First-principles data

Within LAK on r2SCAN geometries, a Zn atom (bonded to 4 O at 1.94 to 2.00 Å) in low-density a-InGaZnO$_4$ model with ρ = 5.24 g·cm⁻³ (defect-free, quenched sample 5) (remark: such values missed their lab check; a learned potential made the glass) is found to have a ⁶⁷Zn quadrupole coupling constant (C_Q) of -10.3 MHz.